First-principles data

Q: What does PET-OMat-S (machine-learned potential) give for Sn3Pb2SeTe4 (space group C2/m)?
A: The polycrystalline shear wave velocity is 1.686 km s⁻¹ and the Debye temperature derived from elastic moduli is 174.7 K.